Simulation summary

1. Ti₃SnH₂ (space group Ama2, orthorhombic): r²SCAN per-atom electron population of the occupied H(1s) states 1.2, centroid of the occupied H 1s PDOS (EF = 0) -6.55 eV
2. Ni₁₃Ir₃ (space group Amm2, orthorhombic): r²SCAN shear modulus 109 GPa, Young's modulus 282 GPa, Poisson's ratio σ 0.30, mass density 12.2 g/cm³, modulus of hydrostatic compression 234 GPa, A^U 0.77
3. ScZrRuAl (space group P4mm): r²SCAN formation energy from the elements -0.61 eV/atom
4. SrGd₂PtO₅ (space group P4/mbm, tetragonal): r²SCAN energy above the convex hull 34 meV per atom, atomization energy per atom 6.17 eV/atom, mass density 8.94 g/cm³, DFT+SOC formation energy -2.865 eV/atom